Calculated properties

Calculations on SiBr2Cl2 adsorbed on the Si-terminated HfSi(210) surface (b < c < a) with rev-vdW-DF2 yield a nearest-neighbour Br_ads–Hf_surf distance of 2.86 Å, a maximum Cl–Si bond distance in the adsorbate of 2.05 Å and a maximum Si–Br bond distance in the adsorbate of 2.29 Å.
With PBEsol ΔSCF on r2SCAN geometries, we obtain for a Hf atom (bonded to 5 O at 1.99 to 2.39 Å and 1 Ti at 2.96 Å; 2.7 Å into the monoclinic HfO2(001) from the electrode's outer plane) in a stack of monoclinic HfO2(001) between TiN(111) electrodes (remark: atoms' shifts narrowly missed their lab check; one small model of the interface; a final state screened by an electron from the metal, up to 1 eV under the poorly screened one; the oxide's binding energies are probably too high) a shift in Hf 4f core-electron binding energy (CEBE) on going from HfF4 gas (vacuum-level zero) to the solid (Fermi-level zero) of -8.74 eV.
With PBEsol, we obtain for the P21/c monoclinic phase of Hf0.5Zr0.5O2 with Fe dopants at 18.8% of cation sites and charge-neutralizing O vacancies at 4.69% of sites (no applied stress, one SQS realization with cell contents Hf13Zr13Fe6O61) (remark: the gap is narrow, which makes responses unsure; an electronic state is unsure) an εr^S (static, mean) of 20.4, a smallest principal component of the clamped static dielectric tensor of 17.5, a middle principal static relative permittivity at fixed strain of 21.5 and a largest principal static dielectric constant at fixed strain of 22.2.
Calculations on a Zn atom (bonded to 4 O at 1.91 to 2.08 Å) in In-Ga-Zn oxide (amorphous, 2:1:2 metal atomic ratio) (quenched sample no. 3, free of defects) with r2SCAN with semicore states (remark: such values missed their lab check; a learned potential made the glass) yield a QCC C_Q for Zn-67 of -26.3 MHz.